First-principles data

Compound, Symmetry, Case, Functional, Remark, Result, measured
BeSSe4, I-4, -, DFT (PBEsol), without LO-TO splitting, ω_max(Γ) 495 cm⁻¹, -
beta-H2CdO2, -, biaxially strained by -1.6% in the (0001) plane, PBE+D3(BJ), -, hole effective mass (harmonic mean over directions) 1.155 m0; VRH shear modulus G 23.02 GPa; isotropic Young's modulus in the Voigt–Reuss–Hill (VRH) scheme 60.08 GPa; elastic stiffness coefficient c11 112.4 GPa; elastic stiffness coefficient c12 58.45 GPa, -
B2 MgAu, -, -, r2SCAN meta-GGA, without LO-TO splitting, ω_max(Γ) 199 cm⁻¹, -
NaBr, Fm-3m, with the lattice vectors of NaCl, HSE06@PBE, -, calculated minimum direct band gap 5.966 eV, "unstrained NaBr (rock salt, Fm-3m): band gap = 7.1 eV (mostly low-temperature values)"